## ScGaTe3 [Cmc21]
DFT (r2SCAN) results
total magnetic moment per atom: 0.00 Bohr magnetons per atom

## WReSi₄ [P4/mmm]
DFT (r2SCAN) results
total magnetic moment per atom: 0.00 Bohr magnetons per atom

## Cs₂BeSiH₆ [P3m1]
DFT (r2SCAN) results
total magnetic moment per atom: 0.00 Bohr magnetons per atom

## bismuth tungstate [P2₁2₁2₁]
DFT (r2SCAN) results
total magnetic moment per atom: 0.00 Bohr magnetons per atom

## Ti₅CN₃ [R3m]
DFT (r2SCAN) results
remark: the magnetic order is undecided
total magnetic moment per atom: 0.00 Bohr magnetons per atom

## Na₃Li(C₂O₄)₂ [P1]
DFT (r2SCAN) results
total magnetic moment per atom: 0.00 Bohr magnetons per atom

## LiGdHg₅Cd₅Te₆Se₆ [P1]
r2SCAN+rVV10 results
remark: the magnetic order is undecided
total magnetic moment per atom: 0.29 Bohr magnetons per atom

## CsRb2VSe3S [Pnma]
r2SCAN+rVV10 results
total magnetic moment per atom: 0.00 Bohr magnetons per atom

## LiGaSn [P63mc]
DFT (r2SCAN) results
total magnetic moment per atom: 0.00 Bohr magnetons per atom

## KHf₇NbC₂N₈ [Pm]
DFT (r2SCAN) results
total magnetic moment per atom: 0.00 Bohr magnetons per atom

## CsLi₄AlAs₂S [Cmce]
r2SCAN+rVV10 results
total magnetic moment per atom: 0.00 Bohr magnetons per atom

## Co₅Ir [P3̄m1]
DFT (r2SCAN) results
total magnetic moment per atom: 0.00 Bohr magnetons per atom